Computed values

Calculations on the Ti_3 cluster on a 1T-PtSe2 monolayer (lowest form found, including any reaction with the surface) with r²SCAN+rVV10 (remark: an atom lies within the surface; it reacts with the surface, and a lower structure may well be missing) yield a d_min(Ti-Ti) in the cluster of 2.96 angstrom, a shortest distance to a surface Se atom of 2.41 angstrom, a cluster net charge from Bader analysis of 4.81 e, a cluster net spin magnetic moment from Hirshfeld analysis of 1.4 Bohr magnetons and a cluster–support adhesion energy, E_adh (gas-phase cluster fixed in the adsorbed geometry as reference, positive for binding) of 16.56 eV.